DFT results

Calculations on the reaction [C5H9O2]* + Mo(CO)6 → [C5H9O2]Mo(CO)5* + CO at a full inhibitor layer of pivalic acid (bound by tBuCOOH → C5H9O2* + ½ H2; 3.9 per nm²), less one molecule per cell, on bare TiN(100) (1.78 nm² cell) with optB88-vdW//r2SCAN+rVV10 (remark: not checked against measurements; from a constrained structure, not a true saddle) yield a saddle-point energy relative to the isolated reactants of 4.25 eV.
Calculations on the reaction [C4H10O3Si]H* + HfCp(NMe2)3 → [C4H10O3Si]Hf(C5H5)(NMe2)2* + HNMe2 (HfCp(NMe2)3 = (cyclopentadienyl)tris(dimethylamido)hafnium) at a full inhibitor layer of butyltrihydroxysilane (bound by Si(nBu)(OH)3 → SiC4H11O3* + ½ H2; 5.1 per nm²), less one molecule per cell, on bare Ru(0001) (1.57 nm² cell, gas at 10 Pa) with transition-state theory on r2SCAN+rVV10 (remark: not checked against measurements; a product has no bond to the surface, and might desorb; an unconfirmed saddle; the reference layer relaxed to a lower form; with estimated vibrations) yield a log kb (base 10, backward reaction, s⁻¹) at 250 °C of 6.7.
With r2SCAN+rVV10, we obtain for the reaction C11H19O2* + H2O → Hthd + OH* at a full inhibitor layer of 2,2,6,6-tetramethyl-3,5-heptanedione (enol) (bound by Hthd + NH2* → C11H19O2* + NH3; 1.7 per nm²) on amorphous Si3N4 with surface densities of 4.3 NH2 and 4.3 NH per nm² (1.16 nm² cell) (remark: one patch of a glass that a learned potential made; the slab has a lower form) a Bader charge on the reacting Si atom in the transition state of 3.17 e and a Bader charge on the reacting H atom in the transition state of 0.66 e.
Calculations on the reaction C2H5S2* + H* → ethanedithiol at a full inhibitor layer of 1,2-ethanedithiol (bound by ethanedithiol + OH* → C2H5S2* + H2O; 3.3 per nm²) on amorphous HfO2 surface with an OH density of 6.7 nm⁻² (1.19 nm² cell) with transition-state theory on ωB97M-V//r2SCAN+rVV10 (remark: r2SCAN+rVV10 missed its lab check on layers' densities and losses; one patch of a glass that a learned potential made) yield an Arrhenius activation energy for the forward reaction (250 °C) of 0.81 eV, a log10 of the forward rate coefficient in s⁻¹ at 250 °C of 5.9, a log kb (base 10, backward reaction, s⁻¹) at 250 °C of 10.1, an Arrhenius activation energy of the gaseous product's desorption step, 250 °C of 1.14 eV and a log10(k_des/s⁻¹) of the gaseous product at 250 °C of 6.1.
With transition-state theory on ωB97M-V//r2SCAN+rVV10, we obtain for dicarbonyl(methylcyclopentadienyl)(nitrosyl)molybdenum adsorbed on a full inhibitor layer of bis(dimethylamino)dimethylsilane (bound by SiMe2(NMe2)2 + H* → SiC4H12N* + C2H7N; 2.1 per nm²) on amorphous SiO2 surface with an OH density of 4.1 nm⁻² (1.45 nm² cell, gas at 10 Pa) (remark: not checked against measurements; one patch of a glass that a learned potential made; the slab has a lower form; with estimated vibrations) a log10 θ_mol,eq (fractional, non-reactive) at 250 °C of -6.7.
With RPBE//r2SCAN+rVV10, we obtain for the reaction Ir(MeCp)(chd) → Ir(MeCp)* + chd* (Ir(MeCp)(chd) = (1,3-cyclohexadiene)(methylcyclopentadienyl)iridium) on clean (111) facet of Cu (0.88 nm² cell) (remark: not checked against measurements) an energy of the adsorbed products relative to the separated reactants of 0.74 eV.
With optB88-vdW//r2SCAN+rVV10, we obtain for the reaction Ru(tmm)(CO)3 → C7H5O3Ru* + H* (by C-H scission; Ru(tmm)(CO)3 = tricarbonyl(trimethylenemethane)ruthenium) at a full inhibitor layer of aniline (bound by aniline → C6H6N* + ½ H2; 2.7 per nm²) on clean (110) facet of W (1.48 nm² cell) (remark: not checked against measurements; an unconfirmed saddle) a saddle-point energy relative to the isolated reactants of 1.13 eV, an Ea from the adsorbed state of 1.95 eV and an inhibitor-induced shift in transition-state energy (inhibited minus uninhibited surface, each at its best site) of 5.72 eV.